Calculated properties

| compound | space group | theory | remark | ΔEf [eV atom⁻¹] |
|---|---|---|---|---|
| Pb6S5Te | C2/m | AM05 | doubtful: it includes the strain energy of another functional's geometry | -0.52 |